Computed values

Tl$_{2}$C$_{2}$O$_{4}$ (#14) by HSE => calculated E$_{g}$ (direct) 4.00 eV
Hf$_{2}$AsTe$_{2}$ (#160) by r²SCAN+rVV10 => crystal density 8.65 g/cm^3, decomposition energy (negative if stable) 34 meV atom⁻¹, cohesive energy 5.32 eV per atom, density of states at the Fermi energy 0.37 per eV per atom
RaO (radium oxide) (#194) by r²SCAN => magnetization M 0.00 Bohr magnetons per atom
TaZnB$_{4}$ (tantalum zinc boride) (#191) by GGA-PBE => average volume per atom 9.5 Å^3/atom
Zn3ScAlO6 (R3m) by r²SCAN+rVV10 => magnetization M 0.00 Bohr magnetons per atom
Ba2ZnCl6 (P21) by r²SCAN+rVV10 => crystal density 3.77 g/cm^3, decomposition energy (negative if stable) 19 meV atom⁻¹, cohesive energy 4.03 eV per atom
Mg$_{2}$PoTe (#122) by r²SCAN with spin-orbit coupling => bandgap computed using r2SCAN with SOC 1.89 eV
LaCoCu intermetallic (#187) by GGA-PBE => crystal density 7.21 g/cm^3, decomposition energy (negative if stable) 119 meV atom⁻¹, cohesive energy 4.29 eV per atom, density of states at the Fermi energy 0.83 per eV per atom
Bi$_{2}$O$_{2}$Se (#139), (001) surface by r²SCAN+rVV10 => specific surface energy 0.67 J m⁻²
CaLa3AlSi5 (Amm2) by r²SCAN => formation energy -0.71 eV per atom
Os$_{6}$B$_{6}$H (#157), treated as non-magnetic by r²SCAN => formation energy -0.14 eV per atom
LiZnVO4 (R-3) by r²SCAN => crystal density 3.43 g/cm^3, decomposition energy (negative if stable) 7 meV atom⁻¹, cohesive energy 5.04 eV per atom [experimental value: LiZnVO4 (spinel, Fd-3m): density = 4.34 g/cm³ (high-pressure spinel form, X-ray density)]
K$_{2}$WO$_{4}$ (potassium tungsten oxide) (#12) by r²SCAN => electron self-trapping energy 0.99 eV, self-trapped electron level depth 2.56 eV, W-site electron polaron level below the conduction band edge 2.56 eV
Ba$_{4}$Zn$_{2}$SiSb$_{3}$ (#8) by GGA-PBEsol => formation energy -0.72 eV per atom
Ca$_{2}$Zn intermetallic (#139) by r²SCAN => average volume per atom 30.2 Å^3/atom
B(SCC(F)(F)F)3 molecule at a temperature of 450 °C by B3LYP-D3(BJ) => reaction energy ΔE on oxide -0.68 eV
Cr2IBrCl2 (Pm) by r²SCAN+rVV10 => formation energy -1.09 eV per atom
Cs2ZnO2 (Ibam) by GGA-PBEsol => calculated energy band gap 2.09 eV
PbZrSi$_{2}$O$_{8}$ (#13) by r²SCAN+rVV10 => formation energy -2.71 eV per atom
ScGeO$_{2}$N (#12), (001) surface by HSE06, with the vacuum from r²SCAN => IP (HSE06) 7.33 eV, E$_{vac}$ − E$_{C}$ (HSE06) 2.66 eV
ZrOSe (#129) by r²SCAN => crystal density 6.86 g/cm^3, cohesive energy 6.28 eV per atom
NiCuP (nickel copper phosphide) (#216) by r²SCAN => crystal density 6.77 g/cm^3, decomposition energy (negative if stable) 52 meV atom⁻¹, cohesive energy 4.25 eV per atom, density of states at the Fermi energy 0.55 per eV per atom
KBiO3 (R-3), neutral O vacancy, O-rich by r²SCAN => formation energy E$_{f}$ 1.60 eV
TlCdCl$_{3}$ (thallium cadmium chloride) (#63), gap: HSE06 by the Bethe-Salpeter equation (on r²SCAN's bands, from HSE06's gap) => first bright exciton energy (based on the HSE06 gap) 4.01 eV
LaEr$_{2}$S$_{3}$F$_{3}$ (#129) by HSE (remark: 4f levels left out) => calculated E$_{g}$ (direct) 1.80 eV
ThInPo (#129) by r²SCAN => crystal density 9.83 g/cm^3, decomposition energy (negative if stable) 38 meV atom⁻¹, cohesive energy 4.25 eV per atom, density of states at the Fermi energy 0.47 per eV per atom
Hg$_{5}$Ga$_{2}$Te$_{8}$ (mercury gallium telluride) (#115), (001) surface by GGA-PBE => specific surface energy 0.02 J m⁻²
HfO2: polar orthorhombic HfO2 with 1 O, 1 Si, 1 Y and 1 H added, and 2 Hf removed, in charge state −2, structure 00f594 by PBEsol => energy change from the start -0.65 eV
Al$_{3}$AsTe$_{3}$ (#8) by HSE06+D3 => magnetization M 0.00 Bohr magnetons per atom
InAsO$_{3}$ (#148) by vdW-DF3-opt2 => formation energy -1.24 eV per atom
YZrAs (yttrium zirconium arsenide) (#129) by GGA-PBE => crystal density 6.29 g/cm^3, decomposition energy (negative if stable) 34 meV atom⁻¹, cohesive energy 5.46 eV per atom, density of states at the Fermi energy 0.99 per eV per atom
Li$_{6}$CaCeN$_{4}$ (lithium calcium cerium nitride) (#10) by r²SCAN => average volume per atom 10.2 Å^3/atom